First-principles data

Compound	Symmetry	Functional	Lowest ligand-field (d→d) transition energy in the Bethe-Salpeter approach [eV]
NiAsO3	P1	the spin-polarised Bethe-Salpeter equation (on G0W0's levels from HSE06)	0.36